[DFT (PBEsol)] fluorite-type SrCl2 (Fm-3m), +2.4% biaxial strain in the (111) plane, other dimensions held: energy relative to the unstrained structure = 6.961 meV/atom, mean in-plane stress (negative in compression) = 1.763 GPa
[DFT (LDA)] ZrTa3Al2C2 (P3m1): calculated band gap = 0.00 eV